DFT results

| Compound | Symmetry | Case | Method | Remark | Result |
|---|---|---|---|---|---|
| 3C-silicon carbide | F-43m | Ni-on-Si substitution, charge +2, no free-carrier scattering, 1e20 defects/cm³ | r²SCAN + T-matrix and Boltzmann transport | this method missed its lab check on dopants that give free carriers; the defect's scattering is probably a little low | mean phonon-defect scattering rate (2 THz) 0.25 ns⁻¹; mean phonon-defect scattering rate (3 THz) 1.4 ns⁻¹; mean phonon-defect scattering rate (4 THz) 6.0 ns⁻¹; mean phonon-defect scattering rate (6 THz) 220 ns⁻¹; mean phonon-defect scattering rate (8 THz) 100 ns⁻¹; mean phonon-defect scattering rate (12 THz) 91 ns⁻¹ |
| zinc-blende GaAs | F-43m | Ge on Ga's site, charge +1, no free-carrier scattering, 1e20 defects/cm³ | r²SCAN + T-matrix and Boltzmann transport | this method missed its lab check on dopants that give free carriers; the defect's scattering is probably a little low | mean phonon-defect scattering rate (0.5 THz) 0.0010 ns⁻¹; mean phonon-defect scattering rate (1 THz) 0.018 ns⁻¹; mean phonon-defect scattering rate (1.5 THz) 0.16 ns⁻¹; mean phonon-defect scattering rate (2 THz) 2.2 ns⁻¹; mean phonon-defect scattering rate (3 THz) 5.5 ns⁻¹; mean phonon-defect scattering rate (4 THz) 0.87 ns⁻¹ |
| zinc-blende InP | F-43m | Bi on P's site, neutral, 1e20 defects/cm³ | r²SCAN + T-matrix and Boltzmann transport | this method missed its lab check | mean phonon-defect scattering rate (0.5 THz) 0.18 ns⁻¹; mean phonon-defect scattering rate (1 THz) 17 ns⁻¹; mean phonon-defect scattering rate (1.5 THz) 54 ns⁻¹; mean phonon-defect scattering rate (2 THz) 46 ns⁻¹; mean phonon-defect scattering rate (3 THz) 38 ns⁻¹ |
| Si (silicon) | - | substitutional B atom, charge -1, no free-carrier scattering, 1e20 defects/cm³ | r²SCAN + T-matrix and Boltzmann transport | this method missed its lab check on dopants that give free carriers | mean phonon-defect scattering rate (1 THz) 0.014 ns⁻¹; mean phonon-defect scattering rate (1.5 THz) 0.078 ns⁻¹; mean phonon-defect scattering rate (2 THz) 0.28 ns⁻¹; mean phonon-defect scattering rate (3 THz) 2.3 ns⁻¹; mean phonon-defect scattering rate (4 THz) 18 ns⁻¹; mean phonon-defect scattering rate (6 THz) 75 ns⁻¹ |
| beta-gallia | - | Er-on-Ga substitution, octahedral Ga site, neutral, 1e20 defects/cm³ | PBEsol (partly with r²SCAN force constants) + T-matrix and Boltzmann transport | the same calculation in r2SCAN missed its lab check; the longest shear waves are probably too slow | mean phonon-defect scattering rate (1 THz) 0.84 ns⁻¹ |
| zinc-blende GeSi | - | Sn-on-Ge substitution, ordered model, neutral, 1e20 defects/cm³ | PBEsol (partly with r²SCAN force constants) + T-matrix and Boltzmann transport | the same calculation in r2SCAN missed its lab check; the real, disordered material conducts heat much less well | mean phonon-defect scattering rate (0.5 THz) 0.0061 ns⁻¹; mean phonon-defect scattering rate (1 THz) 0.13 ns⁻¹; mean phonon-defect scattering rate (1.5 THz) 1.3 ns⁻¹; mean phonon-defect scattering rate (2 THz) 25 ns⁻¹; mean phonon-defect scattering rate (3 THz) 36 ns⁻¹; mean phonon-defect scattering rate (4 THz) 30 ns⁻¹ |
| cubic boron arsenide | F-43m | H-on-As substitution, neutral, H relaxed off the site, 1e20 defects/cm³ | HSE06 (partly with r²SCAN force constants) + T-matrix and Boltzmann transport | the same calculation in r2SCAN missed its lab check; from a small supercell, whose images affect the defect strongly | mean phonon-defect scattering rate (1.5 THz) 1.3 ns⁻¹; mean phonon-defect scattering rate (2 THz) 4.4 ns⁻¹; mean phonon-defect scattering rate (3 THz) 31 ns⁻¹; mean phonon-defect scattering rate (4 THz) 110 ns⁻¹; mean phonon-defect scattering rate (6 THz) 90 ns⁻¹; mean phonon-defect scattering rate (8 THz) 90 ns⁻¹ |
| zinc-blende boron phosphide | - | Mo-on-B substitution, charge -1, no free-carrier scattering, 1e20 defects/cm³ | PBEsol (partly with r²SCAN force constants) + T-matrix and Boltzmann transport | the same calculation in r2SCAN missed its lab check on dopants that give free carriers; from a small supercell, whose images affect the defect strongly | mean phonon-defect scattering rate (1.5 THz) 0.52 ns⁻¹; mean phonon-defect scattering rate (2 THz) 2.2 ns⁻¹; mean phonon-defect scattering rate (3 THz) 56 ns⁻¹; mean phonon-defect scattering rate (4 THz) 340 ns⁻¹; mean phonon-defect scattering rate (6 THz) 110 ns⁻¹; mean phonon-defect scattering rate (8 THz) 150 ns⁻¹ |
| diamond (carbon) | - | substitutional Sn atom, neutral, 1e20 defects/cm³ | r²SCAN + T-matrix and Boltzmann transport | this method missed its lab check | mean phonon-defect scattering rate (4 THz) 9.0 ns⁻¹; mean phonon-defect scattering rate (6 THz) 690 ns⁻¹; mean phonon-defect scattering rate (8 THz) 210 ns⁻¹; mean phonon-defect scattering rate (12 THz) 71 ns⁻¹; mean phonon-defect scattering rate (16 THz) 120 ns⁻¹; mean phonon-defect scattering rate (24 THz) 110 ns⁻¹ |
| ZnInGaO4 (indium gallium zinc oxide) | R3m | Mg interstitial, ordered model, charge +2, no free-carrier scattering, 1e20 defects/cm³ | HSE06 (partly with r²SCAN force constants) + T-matrix and Boltzmann transport | the same calculation in r2SCAN missed its lab check on dopants that give free carriers; the defect's scattering is probably a little low; the real, disordered material conducts heat much less well | mean phonon-defect scattering rate (0.5 THz) 0.021 ns⁻¹; mean phonon-defect scattering rate (1 THz) 0.32 ns⁻¹; mean phonon-defect scattering rate (1.5 THz) 1.9 ns⁻¹; mean phonon-defect scattering rate (2 THz) 7.8 ns⁻¹; mean phonon-defect scattering rate (3 THz) 99 ns⁻¹; mean phonon-defect scattering rate (4 THz) 140 ns⁻¹ |
| ZnO (zinc(II) oxide) | - | P-on-Zn substitution, charge +3, no free-carrier scattering, 1e20 defects/cm³ | HSE06 (partly with r²SCAN force constants) + T-matrix and Boltzmann transport | the same calculation in r2SCAN missed its lab check on dopants that give free carriers; the defect's scattering is probably a little low | mean phonon-defect scattering rate (1.5 THz) 16 ns⁻¹; mean phonon-defect scattering rate (2 THz) 190 ns⁻¹; mean phonon-defect scattering rate (3 THz) 130 ns⁻¹; mean phonon-defect scattering rate (4 THz) 140 ns⁻¹ |
| cassiterite (stannic oxide) | - | P-on-O substitution, charge +5, P relaxed off the site, like an interstitial beside a vacancy, no free-carrier scattering, 1e20 defects/cm³ | r²SCAN + T-matrix and Boltzmann transport | this method missed its lab check on dopants that give free carriers; the defect's scattering is probably a little low; its structure depends on the supercell's size | mean phonon-defect scattering rate (1.5 THz) 30 ns⁻¹; mean phonon-defect scattering rate (2 THz) 210 ns⁻¹; mean phonon-defect scattering rate (3 THz) 250 ns⁻¹; mean phonon-defect scattering rate (4 THz) 220 ns⁻¹; mean phonon-defect scattering rate (6 THz) 250 ns⁻¹; mean phonon-defect scattering rate (8 THz) 230 ns⁻¹ |
| wurtzite AlN | P63mc | Ba on Al's site, charge -1, no free-carrier scattering, 1e20 defects/cm³ | PBEsol (partly with r²SCAN force constants) + T-matrix and Boltzmann transport | the same calculation in r2SCAN missed its lab check on dopants that give free carriers; the defect's scattering is probably a little low; from a small supercell, whose images affect the defect strongly | mean phonon-defect scattering rate (2 THz) 51 ns⁻¹; mean phonon-defect scattering rate (3 THz) 300 ns⁻¹; mean phonon-defect scattering rate (4 THz) 110 ns⁻¹; mean phonon-defect scattering rate (6 THz) 87 ns⁻¹; mean phonon-defect scattering rate (8 THz) 130 ns⁻¹; mean phonon-defect scattering rate (12 THz) 130 ns⁻¹ |
| bixbyite In2O3 | Ia-3 | Au on In's site, S6-symmetric In site, charge +2, no free-carrier scattering, 1e20 defects/cm³ | HSE06 (partly with r²SCAN force constants) + T-matrix and Boltzmann transport | the same calculation in r2SCAN missed its lab check on dopants that give free carriers; the defect's scattering is probably a little low | mean phonon-defect scattering rate (0.5 THz) 0.037 ns⁻¹; mean phonon-defect scattering rate (1 THz) 0.53 ns⁻¹; mean phonon-defect scattering rate (1.5 THz) 2.5 ns⁻¹; mean phonon-defect scattering rate (2 THz) 8.3 ns⁻¹; mean phonon-defect scattering rate (3 THz) 28 ns⁻¹; mean phonon-defect scattering rate (4 THz) 55 ns⁻¹ |
| rutile germanium oxide | - | As-on-Ge substitution, charge +1, no free-carrier scattering, 1e20 defects/cm³ | PBEsol (partly with r²SCAN force constants) + T-matrix and Boltzmann transport | the same calculation in r2SCAN missed its lab check on dopants that give free carriers; the defect's scattering is probably a little low; the change in the bonds probably reaches beyond the atoms calculated | mean phonon-defect scattering rate (1.5 THz) 0.044 ns⁻¹; mean phonon-defect scattering rate (2 THz) 0.15 ns⁻¹; mean phonon-defect scattering rate (3 THz) 0.94 ns⁻¹; mean phonon-defect scattering rate (4 THz) 4.6 ns⁻¹; mean phonon-defect scattering rate (6 THz) 20 ns⁻¹; mean phonon-defect scattering rate (8 THz) 18 ns⁻¹ |
| AlSb | F-43m | Mg on Al's site, charge -1, no free-carrier scattering, 1e20 defects/cm³ | PBEsol (partly with r²SCAN force constants) + T-matrix and Boltzmann transport | the same calculation in r2SCAN missed its lab check on dopants that give free carriers; the defect's scattering is probably a little low | mean phonon-defect scattering rate (0.5 THz) 0.048 ns⁻¹; mean phonon-defect scattering rate (1 THz) 1.5 ns⁻¹; mean phonon-defect scattering rate (1.5 THz) 64 ns⁻¹; mean phonon-defect scattering rate (2 THz) 41 ns⁻¹; mean phonon-defect scattering rate (3 THz) 10 ns⁻¹ |